First-principles data

With PBE+D3, we obtain for the (1 0 0) facet of HInO2 in Pmn21 (film 13.3 angstroms in thickness) an EA of 4.9 eV.
Experimentally, GaSe (phase not stated) has an electron affinity of 3.35 eV. Calculations on a sheet of β-GaSe in P63/mmc (4 layers) with PBE0@PBE yield an EA of 3.4 eV.